Computed values

[PBEsol on rescaled r²SCAN geometries] Cu [Fm-3m], Mn-C pair (Mn on Cu's site and interstitial C), 108-site supercell (remark: not checked against measurements): E_b of the most stable configuration found (E_b > 0 for attraction) = 0.713 eV